Calculated properties

| Compound | Space group | Case | Functional | Remark | Result |
|---|---|---|---|---|---|
| Au$_{3}$Ag | R-3m | neutral vacancy on the gold sublattice (site 1 of 4), 32 atoms/cell | GGA-PBE | doubtful | electronic DOS in a window of about ±0.4 eV centered on the Fermi energy 0.334 states/eV per atom |
| Hg | P6/mmm | neutral vacancy (11-fold site), 27 atoms/cell | GGA-PBEsol | - | electronic DOS in a window of about ±0.4 eV centered on the Fermi energy 0.260 states/eV per atom |
| 2H-BaCoO3 | P63/mmc | neutral Co vacancy, 30-atom cell | GGA-PBEsol | - | electronic DOS in a window of about ±0.4 eV centered on the Fermi energy 0.479 states/eV per atom; degree of spin polarisation around E$_{F}$ -75.44 %; total magnetization of the cell 9 μB; largest local spin magnetic moment μ$_{spin}$ 1.289 μB |
| theta-TaN | P-6m2 | Hf substituting for Ta, 1 in 18 | GGA-PBEsol | doubtful | electronic DOS in a window of about ±0.4 eV centered on the Fermi energy 0.143 states/eV per atom |